Calculated properties

r²SCAN run on Li2SrAg2 (I4/mmm) finished: computed bandgap = 0.00 eV